Q: What does HISS + transition-state theory with r2SCAN prefactors give for O-vacancy defect in a-In-Ga-Zn-O of metal composition In:Ga:Zn = 3:2:1 (atomic) (remark: a learned potential made the glass; not checked against measurements)?
A: The standard deviation over samples of the activation energy of the defect's diffusivity (charge +2, 100 to 400 °C) is 0.26 eV.